Calculated properties

Calculations on the etch step Br2(g) → Br (on 1 O) + Br (on 1 Zr) (Br2 breaking its Br-Br bond) on adsorbate-free monoclinic ZrO2(-111) (1.33 nm² cell) with transition-state theory on HSE06-D3(BJ)//r2SCAN+rVV10 (remark: not checked against measurements; a lower path may exist) yield a log10 of the rate constant in s⁻¹ for passage from the adsorbed state through the TS at 25 °C of 7.8, a log10 of the rate constant in s⁻¹ for passage from the adsorbed state through the TS at 250 °C of 9.7 and a log10 of the rate constant in s⁻¹ for passage from the adsorbed state through the TS at 600 °C of 10.7. Calculations on an In atom (bonded to 5 O at 2.04 to 2.23 Å) (the higher in coupling of 2 such) in amorphous In-Zn oxide (In:Zn = 5:1) (defect-free, quenched sample 5) with DFT-r2SCAN (remark: such values missed their lab check, which had only other elements; a learned potential made the glass) yield a ¹¹⁵In NQCC (C_Q) of 132 MHz and an EFG asymmetry parameter η of 0.42. Calculations on Ni(CH2CHCH2)2* on SiCl-precovered Ni-terminated δ-Ni2Si(100) (cell axes ordered b < a < c, 8.6 SiCl per nm²) (1.05 nm² cell) with rev-vdW-DF2 (remark: this method missed its lab check on clean surfaces; the layer has a lower arrangement that the search missed) yield an adsorption energy E_ads (negative = bound) of -0.48 eV. Calculations on a molybdenum substitutional on aluminum in alpha-aluminium oxide (net spin 3 μB at charge 0 and 2 μB at charge -1) with HISS (remark: a lower electronic state was found; such barriers missed their lab check, and real ones can be far lower) yield a Marcus activation energy for electron capture by the defect in charge state 0 of 0.15 eV. With G0W0@ωB97X-D3(BJ)//ωB97X-D3(BJ), we obtain for gaseous GeCpCl3 (name: trichloro(cyclopentadienyl)germane) (remark: not checked against measurements) a vertical ionization energy from occupied level 15 (counted from the HOMO, degenerate levels as one) of 22.9 eV, a vertical ionization energy from occupied level 16 (counted from the HOMO, degenerate levels as one) of 23.1 eV, a vertical ionization energy from occupied level 17 (counted from the HOMO, degenerate levels as one) of 25.0 eV, a vertical ionization energy from occupied level 18 (counted from the HOMO, degenerate levels as one) of 26.1 eV and a vertical ionization energy from occupied level 19 (counted from the HOMO, degenerate levels as one) of 27.2 eV. With DFT-r2SCAN, we obtain for a Ga atom (bonded to 5 O at 1.90 to 1.99 Å) in a-In-Ga-O (cation ratio In:Ga = 1:1) (defect-free, quenched sample 7) (remark: such values missed their lab check; a learned potential made the glass) a ⁷¹Ga quadrupolar coupling constant C_Q of 19.8 MHz and an EFG asymmetry parameter η of 0.39. With HISS, we obtain for a dangling bond on twofold Hf-coordinated O with H added near the interface between amorphous HfO2 and a MoS2 monolayer (1.2 Å into the amorphous HfO2 from interface 2) (remark: one site in one model; a lower structure may be missing; not checked against measurements) a passivation reaction energy (negative if exothermic) exchanging atoms with H2 molecules at a Fermi level at mid-gap of monolayer MoS2 of -2.17 eV. With DFT-r2SCAN, we obtain for a vanadium substitutional on tantalum in ferroelectric lithium tantalate a nearest-neighbour distance dNN of V (neighbour: O), charge -1 of 1.77 Å, an off-center distance of the V dopant, charge state -1 of 0.06 Å, a nearest-neighbour distance dNN of V (neighbour: O), charge -2 of 1.94 Å, an off-center distance of the V dopant, charge state -2 of 0.04 Å, a nearest-neighbour distance dNN of V (neighbour: O), charge -3 of 2.03 Å and an off-center distance of the V dopant, charge state -3 of 0.09 Å. Calculations on an O atom (bonded to 2 In and 2 Ga; 3.61 Å from the defect) at an O vacancy holding one H (charge -1; as H on metal; the missing O was bonded to 1 In, 1 Ga and 1 Zn; nearest metals In at 1.7 Å, Ga at 1.8 Å, Ga at 2.7 Å, Ga at 3.1 Å and In at 3.7 Å) in amorphous InGaZnO_x (In/Ga/Zn molar ratio 3/2/1) with HSE06 on r2SCAN geometries (remark: such values missed their lab check; a learned potential made the glass; metals trap two of the electrons, and in HSE06 such forms are almost never as stable as charge +1; includes a lasting rearrangement of the glass; the sign means little, as η is near 1) yield a ¹⁷O QCC (C_Q) of 2.45 MHz. Calculations on an In atom (bonded to 5 O; to 6 O without the defect; 2.02 Å from the defect) at an O vacancy with one H 2.4 Å away (charge -1; as H on metal; the missing O was bonded to 1 In, 1 Ga and 2 Zn; the metals nearest to the vacant site are Zn at 1.5 Å, Zn at 1.6 Å, In at 2.0 Å, Ga at 3.0 Å and Ga at 3.6 Å) in amorphous In-Ga-Zn oxide (In:Ga:Zn = 1:1:2) with DFT-r2SCAN (remark: not checked against measurements; a learned potential made the glass; it may ionize in a larger cell; metals trap two of the electrons, and in HSE06 such forms are almost never as stable as charge +1; includes a lasting rearrangement of the glass; without the cell's charged background, about 0.2 eV higher per unit of positive charge; with the core hole its sign may differ) yield an initial-state In 1s core-level binding energy shift relative to the In average in the defect-free film of 0.19 eV and an initial-state In 1s core-level binding energy shift relative to the same atom in the defect-free structure of 0.43 eV. With rev-vdW-DF2, we obtain for an ordered monolayer of the alkyne C6H10 (C-H* + R-C≡CH → C-CH=CHR*, R = butyl) on diamond(111), with one H on each top C atom (remark: not checked against measurements; a small difference, which magnifies errors) a reaction energy ΔEr per molecule inserted into the monolayer (from 3.65 to 4.56 molecules/nm², negative if downhill) of -1.7 eV and a reaction energy ΔEr per molecule inserted into the monolayer (from 4.56 to 5.21 molecules/nm², negative if downhill) of -1.5 eV. Calculations on F on O's site next to Y on Hf's site in HfZrO4 (Pc) (polar orthorhombic phase, Hf and Zr in alternate (001) planes, charge +1, spin 1/2, on the O site with 2 Hf and 1 Zr at a mean 2.11 Å, about C1 symmetry, nucleus: Zr with 7 O at 2.05 to 2.24 Å, 2.17 Å from the atom with the most spin) with r2SCAN on HSE06 geometries (remark: a lower, rearranged state exists) yield a ⁹¹Zr quadrupole coupling constant CQ of 31.7 MHz and a net unpaired spin inside the atomic Voronoi polyhedron of -0.018 electrons. With DFT-PBEsol, we obtain for V at the Rh/α-Al2O3 coincidence phase boundary, (111) plane of Rh against the Al-terminated (0001) plane of α-Al2O3 (one solute atom per 0.75 nm², matched at 3:1 surface cells, rotated by 30°, Al2O3 strained by -2.2% and -2.2%) (remark: the same calculation in r2SCAN missed its lab check; an idealized interface, with no sites tried inside the Al2O3; the cell's two interfaces act on each other across the thin layer) a ΔW_sep per solute atom (Rice-Wang), solute on the Rh fracture surface, negative for embrittlement of -0.02 eV. Calculations on an O atom (neighbours Ga at 1.83 Å (which has 4 O), Ga at 1.86 Å (4 O), Zn at 1.99 Å (4 O)) in amorphous InGaZnO_x (In/Ga/Zn molar ratio 1/3/2) (defect-free, quenched sample 8, 1 eV broadening, energy scale calibrated to ZnO's measured peak) with LAK with a full core hole on r2SCAN geometries (remark: such values missed their lab check; a learned potential made the glass) yield a leading-edge position of the O K-edge XAS at σ_abs = 0.25 Mb of 532.51 eV, a spectral centroid Ec of the oxygen K-edge absorption in the range 528 to 548 eV of 538.83 eV, a position of the 1st of 3 absorption peaks at the O K edge of 534.6 eV, a position of the 2nd of 3 oxygen K-edge absorption peaks of 537.3 eV and an energy of the 3rd of 3 absorption maxima at the oxygen K edge of 544.6 eV. With DFT-r2SCAN, we obtain for lanthanum-doped HfO2 in the polar Pca2_1 phase, La on 6.25% of cation sites with compensating V_O on 1.56% of O sites ((001) film at 0% biaxial strain, one quasi-random Hf30La2O63 cell, single domain, axis 1 the long one and 3 along the polarization as counted from fluorite) (remark: not checked against measurements) a piezoelectric modulus e33 of -1.35 C m⁻², a piezoelectric modulus e31 of -1.91 C m⁻², a piezoelectric modulus e32 of -1.54 C m⁻², a piezoelectric modulus e15 of -0.40 C m⁻² and a piezoelectric modulus e24 of 0.55 C m⁻². With r2SCAN ΔSCF, we obtain for an O atom (bonded to 1 Si at 1.62 Å and 1 Ru at 1.98 Å with an angle of 117°; 3.2 Å from the defect's centre; 1.9 Å into the amorphous SiO2 from the electrode's outer plane) at Si on Ru's site (in the electrode's outer plane) in a stack of Ru(0001)/amorphous SiO2/Ru(0001) with an excess of 1.1 O atoms nm⁻² (remark: atoms' shifts narrowly missed their lab check; one small model of the interface) an O 1s binding energy shift with respect to the same atom without the defect of -0.98 eV. Calculations on randomly placed Cl atoms on Co sites in CoSi2 (Fm-3m) (5.8 per 100 lattice sites, or 17% of the Co sites, atoms at rest, averaged over directions) with PBEsol + Kubo-Greenwood (remark: many defects may have changed form on relaxing; not fully relaxed) yield a ρ0 of 204 uOhm cm and a residual resistivity per unit defect concentration of 35 μΩ cm per % of sites. With rev-vdW-DF2, we obtain for Al(C2H5)2Cl* → Al(C2H5)Cl* + C2H5* on D0₂₃ ZrAl3(110) (Al-terminated) (remark: this method puts whole depositions too far uphill) a surface reaction energy ΔE, each adsorbate in its own cell of -0.06 eV. With r2SCAN on HSE06 geometries, we obtain for the germanium–oxygen complex (Ge(Al)–O(N)) in 2H-aluminum nitride (charge +1, spin 1/2, about Cs symmetry, nucleus: Al with 4 N at 1.87 to 1.90 Å, 6.31 Å from the atom with the most spin, mean of 2 alike) (remark: this charge is never the stable one; rough, as it's sensitive to the k-mesh; the isotropic part lacks core polarization) an isotropic ²⁷Al HFCC of 6.88 MHz and a ²⁷Al dipolar hyperfine coupling b (A∥ = a_iso + 2b) of -0.16 MHz. Calculations on the reaction GeCl2(g) + Cl* → GeCl3* (insertion in a surface bond) at a surface Ge atom on Ge(110) surface covered with adsorbed chlorine (1.36 nm² cell) with HSE06-D3(BJ)//r2SCAN+rVV10 (remark: not checked against measurements; includes the strain of a crowded layer) yield a barrier height referenced to the adsorbed state of 1.16 eV, an energy of the transition state above the separated reactants of 0.67 eV, a reverse activation barrier Ea(rev) of 0.16 eV and an overall barrier height, largest energy difference between any state and a later, higher one of 1.16 eV. Calculations on N(CH3)2(ads) → CH3NCH2(ads) + H(ads) on Al3Ta(110) (Al termination, O precoverage 8.6 nm⁻²) (1.4 nm² cell) with r2SCAN+rVV10//rev-vdW-DF2 (remark: the same calculation in rev-vdW-DF2 missed its lab check on clean surfaces' barriers; the layer has a lower arrangement that the search missed; the surface itself rearranges; counts from the reactant's rearranged layer; the search may have missed a lower arrangement of the layer) yield a coverage-induced shift of the transition-state energy from its clean-surface value, both relative to the gas phase of -0.53 eV. Calculations on interstitial H next to interstitial H in cubic Y2O3 (Ia-3) (charge -1, spin 1/2, about C3 symmetry, nucleus: O with 4 Y at 2.26 to 2.35 Å and 1 H at 2.40 Å, 2.4 Å from the atom with the most spin, mean of 3 alike) with DFT-HSE06 (remark: this charge is never the stable one) yield an integrated p spin density inside the atomic PAW sphere of 0.068 electrons. With DFT-r2SCAN, we obtain for an O atom (bonded to 2 Ga; 2.78 Å from the defect) at interstitial H (charge -1; as H on metal; nearest metals Ga at 1.6 Å, Ga at 2.0 Å, Ga at 3.1 Å, Ga at 3.6 Å and Ga at 3.6 Å) in Ga2O3 with an amorphous structure (remark: such values missed their lab check; a learned potential made the glass; usually not the lowest form at this charge; the sign means little, as η is near 1) a ¹⁷O QCC (C_Q) of -4.70 MHz and an EFG asymmetry parameter η of 0.90. Calculations on the oxygen–tin complex (O(As)–Sn(Ga)) in zinc-blende gallium(III) arsenide (charge +1, spin 1/2, about C3v symmetry, nucleus: Ga with 4 As at 2.45 to 2.46 Å, 8.11 Å from the atom with the most spin, mean of 3 alike) with DFT-HSE06 (remark: this charge is never the stable one) yield a net unpaired spin inside the atomic Voronoi polyhedron of 0.005 electrons, an integrated p spin density inside the atomic PAW sphere of 0.003 electrons and a d-orbital spin population in the atom's PAW sphere of 0.001 electrons. With ωB97M-V//ωB97X-D3(BJ), we obtain for gaseous Zn(allyl)2 (name: bis(allyl)zinc) a Zn 4s contribution to the orbital occupied by the extra electron at the optimized anion geometry of 37 %, a C 2p contribution to the orbital occupied by the extra electron at the optimized anion geometry of 24 %, a C 2s contribution to the orbital occupied by the extra electron at the optimized anion geometry of 5 %, a residual weight of the relaxed anion's extra-electron orbital after projecting out the occupied free-atom shells of 32 % and an excess-electron orbital RMS radius (optimised anion) of 2.7 Å. With r2SCAN on HSE06 geometries, we obtain for F on O's site next to N on O's site in hexagonal La2O3 (P-3m1) (charge -1, spin 1/2, on the O site with 6 La at a mean 2.73 Å and the O site with 4 La at a mean 2.39 Å, about Cs symmetry, nucleus: La with 7 O at 2.36 to 2.90 Å, with the most spin, mean of 2 alike) (remark: hardly checked against measurements for such a metal; this charge is never the stable one; the defect's images may have set the spin's place; the orbital term is left out, and may be large; the isotropic part lacks core polarization) a ¹³⁹La isotropic hyperfine coupling constant of 7.75 MHz and an anisotropic ¹³⁹La hyperfine coupling constant b (A∥ = a + 2b) of 5.53 MHz. With HSE06 ΔSCF on r2SCAN+rVV10 geometries, we obtain for a Cl atom (bonded to Si of the surface; one of 2 alike) of reacted AlCl3 (split into AlCl (on N) and 2 × Cl (on Si)) on bare β-Si3N4(10-10) (coverage 0.76 per nm²) (remark: not checked against measurements; other products may be lower) a chemical shift ΔEb of the chlorine 2p3/2 binding energy relative to chlorine bonded to aluminum in AlCl3 vapour of -0.96 eV. Calculations on a Zn atom (neighbours O at 1.86, 2.07 and 2.14 Å; H at 1.61 Å; nearest metal Ga at 2.77 Å; 1.61 Å from the defect) at interstitial H (charge -1; as H on metal; nearest metals Zn at 1.6 Å, Zn at 1.8 Å, Zn at 3.1 Å, Zn at 3.2 Å and Ga at 3.3 Å) in amorphous Ga-Zn oxide (Ga:Zn = 1:5) with LAK ΔSCF on r2SCAN geometries (remark: not checked against measurements; a learned potential made the glass; usually not the lowest form at this charge; without the cell's charged background, about 0.2 eV higher per unit of positive charge) yield a Zn 2p BE shift vs. mean Zn BE of the defect-free film of -0.10 eV. With DD-PBE0 on HSE06 geometries, we obtain for the calcium–germanium complex (Ca(Ga)–Ge(Ga)) in wurtzite gallium(III) nitride (P6_3mc) (charge +1, spin 1/2, about C1 symmetry, nucleus: Ga with 4 N at 1.93 to 1.95 Å, 3.37 Å from the atom with the most spin) an e²qQ/h for ⁶⁹Ga of -3.89 MHz and a net unpaired spin inside the atomic Voronoi polyhedron of -0.002 electrons. Calculations on a lanthanum substitutional on ruthenium in cubic RuTi (Pm-3m) with RPBE on r2SCAN geometries (remark: not checked against measurements; may not be converged with the cell's size) yield a dissolution energy of La with elemental bulk La and Ru as reference states of 5.55 eV. With DFT-r2SCAN, we obtain for the oxygen vacancy near the interface between a HfO2/SiO2 stack and Si0.75Ge0.25(001) strained to the silicon lattice (0.7 Å into the amorphous SiO2 from interface 1, the upper (001) face of Si0.75Ge0.25 against SiO2, total charge 0, reaction: Si-Si + H2O → Si-OH + H-Si) (remark: one path at one site in one model; not checked against measurements) an Ea,fwd of 0.69 eV, a backward barrier of 2.17 eV and a reaction energy (negative = exothermic) of -1.49 eV. Calculations on F⁻-induced Hf–N scission under aqueous conditions in the HfF3-NH2 cluster model of an oxidized hafnium nitride surface (3 further explicit waters, etchant at 1 mol/L, a path on which the metal first binds the new group) with ωB97M-V/SMD//B3LYP-D4 (remark: this method missed its lab check; the change with temperature is unreliable; the metal has fewer neighbors than in many solids, so may react far more easily than its film; the metal may hold too few waters; ωB97M-V's barriers on metals are below measured ones) yield a Gibbs free energy barrier at 80 °C (largest rise from the reactants or any preceding minimum) of 49.5 kJ mol⁻¹ and a common logarithm of the transition-state theory (TST) rate per bond per second in 1 molar etchant at 80 °C of 5.5.